We ran LAK on r2SCAN geometries on a Ga atom (bonded to 4 O; 2.66 Å from the defect) at interstitial H (charge -1; as H on metal; nearest metals Ga at 1.7 Å, Ga at 1.9 Å, Ga at 2.7 Å, Ga at 3.3 Å and Ga at 3.4 Å) in Ga-Zn-O in the amorphous phase (Ga:Zn at. ratio 5:1) (remark: such values missed their lab check; a learned potential made the glass; usually not the lowest form at this charge) and found that its ⁷¹Ga NMR quadrupolar coupling parameter C_Q is 17.4 MHz.